| formula | case | method | Si-O WBO (bond to leaving group) | IAO charge on the central Si atom [e] | net atomic charge of the leaving O from IAO population analysis [e] |
|---|---|---|---|---|---|
| second TS in the aqueous Si-O bond-breaking reaction between H3PO4 and the Si(OSiH3)F2-OSiH3 cluster model of SiO2 | 3 further explicit waters, etchant at 1 mol/L, associative path; at this point: H transfer | ωB97M-V/SMD//B3LYP-D4 | 0.69 | 1.97 | -1.01 |